Within r²SCAN+SOC, the (001) surface of LaIn3Bi2 (C2/c) (18.4 Å film) is found to have a mean density of states in a window of roughly ±0.2 eV centred on E_F of 0.414 states/eV per atom.
A (100) thin film of CuPd2Sc (film thickness ca. 10 Å, Miller indices {110} referred to the underlying tetragonal lattice) was studied in r2SCAN meta-GGA, where its mean density of states in a window of roughly ±0.2 eV centred on E_F equals 0.421 states/eV per atom.